First-principles data

* MgGa3 (111) (space group Pm-3m), thickness t = 11.9 Å: WC N(E) within ~0.2 eV of E_F 0.370 states/eV per atom
* VRh2Pt (100) (space group Ama2), thickness t = 6.5 Å: DFT (r2SCAN) N(E) within ~0.2 eV of E_F 1.280 states/eV per atom
* Sc2ZrNiAu2Al3, thin film exposing the (010) face, approximately 12 Å in thickness, {10-10}-oriented with respect to the parent hexagonal axes: DFT (LDA) N(E) within ~0.2 eV of E_F 0.694 states/eV per atom
* La2PdCuO6, thin film exposing the (11-20) face, ~8 Å thick: DFT (PBEsol) N(E) within ~0.2 eV of E_F 0.323 states/eV per atom, spin polarization near the Fermi level 4.64 %, largest on-site spin moment 0.087 Bohr magnetons
* BaMn3As3 (10-10) (space group P63/m), thickness t = 15.0 Å: EV93 N(E) within ~0.2 eV of E_F 0.889 states/eV per atom, spin polarization near the Fermi level 54.89 %, largest on-site spin moment 0.684 Bohr magnetons
* Hf2TiMoN2 (space group Amm2), (010) surface, 14.9 Å film: HISS N(E) within ~0.2 eV of E_F 0.361 states/eV per atom
* Ta3Al2 (space group P4/mbm), (100) surface, 17.3 Å film: DFT (LDA) N(E) within ~0.2 eV of E_F 0.556 states/eV per atom
* Zr2Ir6B (111) (space group Fm-3m), thickness t = 9.3 Å: hybrid DFT (HSE06) N(E) within ~0.2 eV of E_F 0.254 states/eV per atom
* TaVWSi6 (010) (space group Fmm2), thickness t = 15.8 Å: r²SCAN+D3(BJ)-ATM N(E) within ~0.2 eV of E_F 0.421 states/eV per atom
* La3ZnIn2 (11-20) (space group P-3m1), thickness t = 8.1 Å: N12 N(E) within ~0.2 eV of E_F 1.274 states/eV per atom
* Cu5Sn (100) (space group Cmmm), thickness t = 3.8 Å: r²SCAN+SOC N(E) within ~0.2 eV of E_F 0.309 states/eV per atom
* Y3PtIn5 (10-10) (space group P-62m), thickness t = 19.2 Å: DFT (r2SCAN) N(E) within ~0.2 eV of E_F 0.417 states/eV per atom
* TiAg2Cu3Al4 (010) (space group Cm), thickness t = 8.3 Å: hybrid DFT (HSE06) N(E) within ~0.2 eV of E_F 0.300 states/eV per atom
* TaAu2Cu, thin film exposing the (110) face, approximately 8 Å thick, with Pd on the outermost Au sites: DFT (PBEsol) (remark: doubtful) N(E) within ~0.2 eV of E_F 0.748 states/eV per atom
* ScRuIn (10-10) (space group P-62m), thickness t = 10.9 Å: DFT (r2SCAN) N(E) within ~0.2 eV of E_F 0.663 states/eV per atom
* Ru2IrSi3 (space group P4/mmm): optB86b-vdW N(E) within ~0.2 eV of E_F 0.511 states/eV per atom
* MgY3Pd2CuAl2 (010) (space group Amm2), thickness t = 18.5 Å: rMS-RPBEl N(E) within ~0.2 eV of E_F 0.655 states/eV per atom
* WPt2Ni2 (001) (space group C2/m), thickness t = 8.6 Å: r²SCAN+rVV10 N(E) within ~0.2 eV of E_F 1.082 states/eV per atom
* MgRuCoSi (110) (space group F-43m), thickness t = 6.2 Å: DFT (r2SCAN) N(E) within ~0.2 eV of E_F 0.787 states/eV per atom
* Pt2GaSi (space group P21/m): hybrid DFT (HSE06) N(E) within ~0.2 eV of E_F 0.180 states/eV per atom
* Sc5GeS5 (space group C2/m), (010) surface, 7.8 Å film: DFT (LDA) N(E) within ~0.2 eV of E_F 0.321 states/eV per atom
* WNi2 (110) (space group Immm), thickness t = 8.5 Å: HISS N(E) within ~0.2 eV of E_F 0.395 states/eV per atom
* SrRuSi3 (100) (space group I4mm), thickness t = 4.2 Å: r²SCAN+SOC N(E) within ~0.2 eV of E_F 0.631 states/eV per atom
* Sr2CaGa2Ge2 (010) (space group Immm), thickness t = 11.6 Å: optB88-vdW N(E) within ~0.2 eV of E_F 0.393 states/eV per atom